Q: What does HSE06 on r2SCAN geometries give for an O atom (bonded to 1 Ga and 3 Zn; 3.63 Å from the defect) at interstitial H (charge -1; as a hydroxyl; nearest metals Ga at 2.4 Å, Zn at 2.5 Å, Zn at 2.5 Å, Zn at 2.7 Å and Zn at 2.7 Å) in amorphous Ga-Zn oxide (Ga:Zn = 1:2) (remark: such values missed their lab check; a learned potential made the glass; metals trap two of the electrons, and in HSE06 such forms are almost never as stable as charge +1; includes a lasting rearrangement of the glass)?
A: The ¹⁷O C_Q is 3.56 MHz.

Q: What does HSE06 on r2SCAN geometries give for an O atom (bonded to 1 Ga and 2 Zn at 1.80 to 1.97 Å) in non-crystalline In–Ga–Zn oxide with [In]:[Ga]:[Zn] = 1:3:2 (defect-free, quenched sample 8) (remark: such values missed their lab check; a learned potential made the glass)?
A: The ¹⁷O C_Q is 5.10 MHz.

Task: estimate the LAK on r2SCAN geometries result for an O atom (bonded to 3 In and 1 Ga; 3.73 Å from the defect) at an O vacancy (charge +2; the missing O was bonded to 1 In and 2 Ga; nearest metals Ga at 2.1 Å, In at 2.2 Å, Ga at 2.6 Å, Ga at 2.8 Å and In at 3.6 Å) in amorphous InGaO_x (In/Ga = 2/1) (remark: such values missed their lab check; a learned potential made the glass; includes a lasting rearrangement of the glass).
Answer: ¹⁷O C_Q 2.04 MHz

Task: estimate the HSE06 on r2SCAN geometries result for an O atom (bonded to 1 In and 3 Zn at 1.96 to 2.10 Å) in amorphous InZnO_x (In/Zn = 1/5) (defect-free, quenched sample 4) (remark: such values missed their lab check; a learned potential made the glass; the sign means little, as η is near 1).
Answer: ¹⁷O C_Q 3.30 MHz

Task: estimate the LAK on r2SCAN geometries result for an O atom (bonded to 2 In and 2 Zn; 3.58 Å from the defect) at interstitial H (charge -1; as a hydroxyl; nearest metals Zn at 2.5 Å, Zn at 2.6 Å, Ga at 2.7 Å, In at 2.7 Å and In at 2.8 Å) in amorphous In-Ga-Zn oxide (In:Ga:Zn = 5:1:6) (remark: such values missed their lab check; a learned potential made the glass; it may ionize in a larger cell; metals trap two of the electrons, and in HSE06 such forms are almost never as stable as charge +1; includes a lasting rearrangement of the glass).
Answer: ¹⁷O C_Q 2.00 MHz

Q: What does r2SCAN meta-GGA give for an O atom (neighbours Zn at 1.88 Å (which has 4 O), Zn at 2.02 Å (4 O), Zn at 2.03 Å (4 O), In at 2.31 Å (4 O); 2.54 Å from the defect) at an O vacancy holding one H (charge -1; as H on metal; the missing O was bonded to 2 In, 1 Ga and 1 Zn; nearest metals In at 1.8 Å, Zn at 1.9 Å, Ga at 2.3 Å, In at 2.6 Å and Zn at 3.0 Å) in InGaZnO<sub>4</sub> in the amorphous state (remark: such values missed their lab check; a learned potential made the glass; it may ionize in a larger cell; metals trap two of the electrons, and in HSE06 such forms are almost never as stable as charge +1)?
A: The ¹⁷O C_Q is 3.03 MHz and the quadrupole asymmetry parameter η is 0.83.

Task: estimate the LAK on r2SCAN geometries result for an O atom (neighbours Ga at 1.80 Å (which has 4 O), Ga at 1.89 Å (3 O), Zn at 1.93 Å (4 O); 2.68 Å from the defect) at interstitial H (charge -1; as H on metal; nearest metals Ga at 1.6 Å, Ga at 3.3 Å, Ga at 3.4 Å, Ga at 3.5 Å and Ga at 3.5 Å) in amorphous GaZnO_x (Ga/Zn = 2/1) (remark: such values missed their lab check; a learned potential made the glass; usually not the lowest form at this charge).
Answer: ¹⁷O C_Q 5.39 MHz and quadrupole asymmetry parameter η 0.39

Task: estimate the LAK on r2SCAN geometries result for an O atom (bonded to 1 In, 1 Ga and 1 Zn; 3.19 Å from the defect) at two interstitial H from a split H2 (charge 0; as one H on metal and a hydroxyl; the metals nearest to either H are In at 1.9 Å, Zn at 2.4 Å, Zn at 2.4 Å, Zn at 2.5 Å and Zn at 2.5 Å) in amorphous In-Ga-Zn oxide (In:Ga:Zn = 2:1:2) (remark: such values missed their lab check; a learned potential made the glass).
Answer: ¹⁷O C_Q 4.79 MHz

Q: What does HSE06 on r2SCAN geometries give for an O atom (bonded to 3 In at 2.06 to 2.14 Å) in non-crystalline In–Ga–Zn oxide with [In]:[Ga]:[Zn] = 4:1:1 (defect-free, quenched sample 6) (remark: such values missed their lab check; a learned potential made the glass)?
A: The ¹⁷O C_Q is 4.26 MHz.

Task: estimate the HSE06 on r2SCAN geometries result for an O atom (bonded to 1 In and 2 Ga; 3.38 Å from the defect) at interstitial H (charge -1; as H on metal; nearest metals Ga at 1.8 Å, In at 2.1 Å, In at 2.3 Å, In at 3.0 Å and Ga at 3.3 Å) in amorphous InGaO_x (In/Ga = 1/1) (remark: such values missed their lab check; a learned potential made the glass; usually not the lowest form at this charge).
Answer: ¹⁷O C_Q 3.34 MHz

Task: estimate the r2SCAN meta-GGA result for an O atom (bonded to 3 In; 2.62 Å from the defect) at an O vacancy (charge +2; the missing O was bonded to 4 In; nearest metals In at 2.1 Å, In at 2.4 Å, In at 2.6 Å, In at 3.1 Å and In at 3.1 Å) in amorphous InZnO_x (In/Zn = 5/1) (remark: such values missed their lab check; a learned potential made the glass).
Answer: ¹⁷O C_Q 5.19 MHz and quadrupole asymmetry parameter η 0.60

Q: What does r2SCAN meta-GGA give for an O atom (bonded to 3 Ga; 2.88 Å from the defect) at an O vacancy (charge +2; the missing O was bonded to 1 In and 2 Ga; nearest metals Ga at 2.1 Å, In at 2.1 Å, Ga at 2.2 Å, Ga at 2.6 Å and Ga at 3.4 Å) in amorphous InGaO_x (In/Ga = 1/2) (remark: such values missed their lab check; a learned potential made the glass)?
A: The ¹⁷O C_Q is 4.37 MHz and the quadrupole asymmetry parameter η is 0.47.

Task: estimate the HSE06 on r2SCAN geometries result for an O atom (bonded to 3 Ga; 2.83 Å from the defect) at an O vacancy holding two H (charge +2; as one H on metal and a hydroxyl; the missing O was bonded to 3 Ga; nearest metals Ga at 1.7 Å, Ga at 2.1 Å, Ga at 2.9 Å, Ga at 3.3 Å and Ga at 3.4 Å) in Ga<sub>2</sub>O<sub>3</sub> in the amorphous state (remark: such values missed their lab check; a learned potential made the glass).
Answer: ¹⁷O C_Q 5.98 MHz

Q: What does LAK on r2SCAN geometries give for an O atom (bonded to 4 In; 3.34 Å from the defect) at an O vacancy holding one H (charge -1; as H on metal; the missing O was bonded to 1 In, 1 Ga and 1 Zn; nearest metals Zn at 1.5 Å, Ga at 1.8 Å, In at 2.0 Å, Ga at 2.7 Å and Zn at 3.5 Å) in non-crystalline In–Ga–Zn oxide with [In]:[Ga]:[Zn] = 2:1:1 (remark: such values missed their lab check; a learned potential made the glass; the structure isn't a minimum in HSE06; it may ionize in a larger cell; metals trap two of the electrons, and in HSE06 such forms are almost never as stable as charge +1)?
A: The ¹⁷O C_Q is -0.97 MHz.

Q: What does HSE06 on r2SCAN geometries give for an O atom (bonded to 2 Ga and 1 Zn; 3.43 Å from the defect) at an O vacancy with one H 4.2 Å away (charge -1; as H on metal; the missing O was bonded to 4 Zn; the metals nearest to the vacant site are Zn at 1.5 Å, Zn at 1.7 Å, In at 2.1 Å, Zn at 2.7 Å and Zn at 3.3 Å) in amorphous In-Ga-Zn oxide (In:Ga:Zn = 1:1:4) (remark: such values missed their lab check; a learned potential made the glass; it may ionize in a larger cell; metals trap two of the electrons, and in HSE06 such forms are almost never as stable as charge +1)?
A: The ¹⁷O C_Q is 5.16 MHz.

Task: estimate the HSE06 on r2SCAN geometries result for an O atom (bonded to 3 Ga; 2.44 Å from the defect) at an O vacancy holding one H (charge -1; as H on metal; the missing O was bonded to 1 Ga and 3 Zn; nearest metals Ga at 1.6 Å, Zn at 1.8 Å, Zn at 2.1 Å, Zn at 2.7 Å and Ga at 3.2 Å) in amorphous GaZnO_x (Ga/Zn = 1/5) (remark: such values missed their lab check; a learned potential made the glass; metals trap two of the electrons, and in HSE06 such forms are almost never as stable as charge +1).
Answer: ¹⁷O C_Q 5.58 MHz

Q: What does r2SCAN meta-GGA give for an O atom (bonded to 4 In and 1 Zn; 3.61 Å from the defect) at interstitial H (charge -1; as a hydroxyl; nearest metals Ga at 2.3 Å, Zn at 2.4 Å, In at 2.7 Å, Zn at 2.8 Å and In at 2.9 Å) in non-crystalline In–Ga–Zn oxide with [In]:[Ga]:[Zn] = 5:1:3 (remark: such values missed their lab check; a learned potential made the glass; it may ionize in a larger cell; metals trap two of the electrons, and in HSE06 such forms are almost never as stable as charge +1; includes a lasting rearrangement of the glass)?
A: The ¹⁷O C_Q is -1.46 MHz and the quadrupole asymmetry parameter η is 0.52.

Q: What does r2SCAN meta-GGA give for an O atom (bonded to 3 In; 2.98 Å from the defect) at an O vacancy (charge +2; the missing O was bonded to 3 In; nearest metals In at 2.3 Å, In at 2.3 Å, In at 2.4 Å, Zn at 3.1 Å and In at 3.6 Å) in amorphous InZnO_x (In/Zn = 2/1) (remark: such values missed their lab check; a learned potential made the glass)?
A: The ¹⁷O C_Q is 5.83 MHz and the quadrupole asymmetry parameter η is 0.61.

Task: estimate the LAK on r2SCAN geometries result for an O atom (bonded to 4 In and 1 Zn; to 3 In and 1 Zn without the defect; 3.08 Å from the defect) at an O vacancy (charge 0; the missing O was bonded to 4 In; nearest metals In at 2.0 Å, In at 2.1 Å, In at 2.2 Å, In at 2.6 Å and Ga at 3.5 Å) in non-crystalline In–Ga–Zn oxide with [In]:[Ga]:[Zn] = 3:1:2 (remark: such values missed their lab check; a learned potential made the glass; includes a lasting rearrangement of the glass).
Answer: ¹⁷O C_Q 2.79 MHz

Q: What does LAK on r2SCAN geometries give for an O atom (bonded to 1 Ga and 2 Zn; 2.81 Å from the defect) at an O vacancy holding two H (charge +2; as one H on metal and a hydroxyl; the missing O was bonded to 1 Ga and 2 Zn; nearest metals Ga at 1.7 Å, Zn at 2.1 Å, Zn at 2.1 Å, Zn at 2.9 Å and Zn at 3.8 Å) in amorphous Ga-Zn oxide (Ga:Zn = 1:1) (remark: such values missed their lab check; a learned potential made the glass; the sign means little, as η is near 1)?
A: The ¹⁷O C_Q is -4.25 MHz.

Task: estimate the LAK on r2SCAN geometries result for an O atom (bonded to 3 In and 1 Zn; 3.53 Å from the defect) at an O vacancy holding two H (charge 0; as two H on metals; the missing O was bonded to 2 In and 1 Ga; nearest metals In at 1.8 Å, In at 2.1 Å, Ga at 2.9 Å, In at 3.2 Å and In at 3.5 Å) in non-crystalline In–Ga–Zn oxide with [In]:[Ga]:[Zn] = 10:1:1 (remark: such values missed their lab check; a learned potential made the glass).
Answer: ¹⁷O C_Q -4.50 MHz

Task: estimate the r2SCAN meta-GGA result for an O atom (bonded to 1 In and 2 Ga; 2.34 Å from the defect) at an O vacancy with one H 2.9 Å away (charge -1; as H on metal; the missing O was bonded to 1 In and 2 Ga; the metals nearest to the vacant site are Ga at 1.4 Å, Ga at 1.6 Å, In at 2.2 Å, Ga at 2.8 Å and Ga at 3.5 Å) in non-crystalline In–Ga–Zn oxide with [In]:[Ga]:[Zn] = 2:3:1 (remark: such values missed their lab check; a learned potential made the glass; metals trap two of the electrons, and in HSE06 such forms are almost never as stable as charge +1).
Answer: ¹⁷O C_Q 6.07 MHz and quadrupole asymmetry parameter η 0.32

Q: What does HSE06 on r2SCAN geometries give for an O atom (bonded to 2 In and 1 Ga; to 2 In, 1 Ga and 1 Zn without the defect; 3.21 Å from the defect) at an O vacancy (charge +2; the missing O was bonded to 2 Ga and 1 Zn; nearest metals Ga at 2.2 Å, Zn at 2.5 Å, Ga at 2.9 Å, Ga at 3.0 Å and Ga at 3.2 Å) in non-crystalline In–Ga–Zn oxide with [In]:[Ga]:[Zn] = 1:4:1 (remark: such values missed their lab check; a learned potential made the glass; includes a lasting rearrangement of the glass)?
A: The ¹⁷O C_Q is 4.00 MHz.

Task: estimate the HSE06 on r2SCAN geometries result for an O atom (bonded to 3 In and 1 Zn; 3.37 Å from the defect) at interstitial H (charge -1; as a hydroxyl; nearest metals In at 2.6 Å, In at 2.7 Å, In at 3.2 Å, In at 3.2 Å and In at 3.4 Å) in amorphous InZnO_x (In/Zn = 1/1) (remark: such values missed their lab check; a learned potential made the glass; it may ionize in a larger cell; metals trap two of the electrons, and in HSE06 such forms are almost never as stable as charge +1).
Answer: ¹⁷O C_Q -2.75 MHz

Task: estimate the r2SCAN meta-GGA result for an O atom (bonded to 2 Ga and 1 Zn; 3.62 Å from the defect) at an O vacancy holding one H (charge -1; as H on metal; the missing O was bonded to 1 In, 1 Ga and 1 Zn; nearest metals Ga at 1.6 Å, Zn at 1.7 Å, In at 2.5 Å, Zn at 3.2 Å and Ga at 3.2 Å) in non-crystalline In–Ga–Zn oxide with [In]:[Ga]:[Zn] = 1:2:1 (remark: such values missed their lab check; a learned potential made the glass; metals trap two of the electrons, and in HSE06 such forms are almost never as stable as charge +1).
Answer: ¹⁷O C_Q 5.59 MHz and quadrupole asymmetry parameter η 0.34

Task: estimate the r2SCAN meta-GGA result for an O atom (bonded to 3 Ga; 1.42 Å from the defect) at an O vacancy (charge +2; the missing O was bonded to 3 Ga; nearest metals Ga at 1.6 Å, Ga at 2.2 Å, Ga at 2.6 Å, Ga at 3.3 Å and Ga at 3.4 Å) in amorphous GaZnO_x (Ga/Zn = 5/1) (remark: such values missed their lab check; a learned potential made the glass; includes a lasting rearrangement of the glass).
Answer: ¹⁷O C_Q 5.71 MHz and quadrupole asymmetry parameter η 0.89

Q: What does HSE06 on r2SCAN geometries give for an O atom (bonded to 2 In and 2 Zn; 3.51 Å from the defect) at an O vacancy holding one H (charge -1; as H on metal; the missing O was bonded to 5 Zn; nearest metals Zn at 1.8 Å, Zn at 1.9 Å, Zn at 2.1 Å, Zn at 2.2 Å and Zn at 2.3 Å) in amorphous InZnO_x (In/Zn = 1/2) (remark: such values missed their lab check; a learned potential made the glass; it may ionize in a larger cell; metals trap two of the electrons, and in HSE06 such forms are almost never as stable as charge +1)?
A: The ¹⁷O C_Q is -3.82 MHz.

Q: What does r2SCAN meta-GGA give for an O atom (bonded to 2 In, 1 Ga and 1 Zn at 1.86 to 2.17 Å) in amorphous In-Ga-Zn oxide (In:Ga:Zn = 3:1:1) (defect-free, quenched sample 8) (remark: such values missed their lab check; a learned potential made the glass)?
A: The ¹⁷O C_Q is 4.20 MHz and the quadrupole asymmetry parameter η is 0.49.

Task: estimate the HSE06 on r2SCAN geometries result for an O atom (bonded to 3 Ga; 3.19 Å from the defect) at an O vacancy holding two H (charge +2; as one H on metal and a hydroxyl; the missing O was bonded to 3 Ga; nearest metals Ga at 1.8 Å, Ga at 2.1 Å, Ga at 2.1 Å, Ga at 3.1 Å and Ga at 3.6 Å) in amorphous In-Ga oxide (In:Ga = 1:5) (remark: such values missed their lab check; a learned potential made the glass).
Answer: ¹⁷O C_Q 5.97 MHz

Q: What does LAK on r2SCAN geometries give for an O atom (bonded to 3 In and 1 Ga; 2.88 Å from the defect) at an O vacancy holding two H (charge +2; as one H on metal and a hydroxyl; the missing O was bonded to 2 In and 2 Ga; nearest metals Ga at 1.8 Å, In at 2.4 Å, Ga at 2.4 Å, In at 2.4 Å and Ga at 3.4 Å) in amorphous InGaO_x (In/Ga = 3/1) (remark: such values missed their lab check; a learned potential made the glass; the sign means little, as η is near 1)?
A: The ¹⁷O C_Q is 1.97 MHz.

Task: estimate the r2SCAN meta-GGA result for an O atom (bonded to 2 In and 2 Zn; 3.38 Å from the defect) at an O vacancy (charge 0; the missing O was bonded to 2 In and 2 Zn; nearest metals Zn at 1.6 Å, In at 1.9 Å, In at 2.4 Å, Zn at 2.6 Å and Ga at 3.3 Å) in amorphous In-Ga-Zn oxide (In:Ga:Zn = 1:1:2) (remark: such values missed their lab check; a learned potential made the glass; the sign means little, as η is near 1).
Answer: ¹⁷O C_Q 1.71 MHz and quadrupole asymmetry parameter η 0.99

Task: estimate the LAK on r2SCAN geometries result for an O atom (bonded to 1 In and 2 Ga; to 2 In and 2 Ga without the defect; 2.35 Å from the defect) at an O vacancy (charge +2; the missing O was bonded to 1 In, 1 Ga and 1 Zn; nearest metals Ga at 2.1 Å, Zn at 2.1 Å, In at 2.2 Å, Ga at 3.1 Å and Ga at 3.3 Å) in non-crystalline In–Ga–Zn oxide with [In]:[Ga]:[Zn] = 3:2:1 (remark: such values missed their lab check; a learned potential made the glass).
Answer: ¹⁷O C_Q 3.58 MHz